Simulation summary

| Formula | Case | Functional | Remark | Areal density of contacts from the film's O to the electrode's Ru [per nm²] | Shortest length of contacts from the film's O to the electrode's Ru [Å] | Mean length of contacts from the film's O to the electrode's Ru [Å] | Areal density of contacts from the film's Zr to the electrode's Ru [per nm²] | Shortest length of contacts from the film's Zr to the electrode's Ru [Å] | Mean length of contacts from the film's Zr to the electrode's Ru [Å] |
|---|---|---|---|---|---|---|---|---|---|
| short-circuited Ru(0001)/Pca2_1-ZrO2(111)/Ru(0001) heterostructure | 6 cation planes thick, hcp Ru strained to fit the film, abrupt single-domain model, polarization counted from cubic fluorite, with 1/2 N added for each outermost cation at its top interface, polarized toward the top interface, at the interface that the polarization points away from | r2SCAN+rVV10 | not checked against measurements | 10.9 | 1.98 | 2.17 | 32.8 | 2.97 | 3.45 |